Computed values

Q: What does HSE06 give for niobium on the hafnium site near the interface of a-HfO2 on a-SiO2 (at a depth of 0.2 Å in amorphous HfO2 from interface 2, 7-fold coordinated by O) (remark: one site in one model; this method missed its lab check)?
A: The isotropic Nb-93 hyperfine coupling of the atom with the most spin (charge state -2) is -411.8 MHz.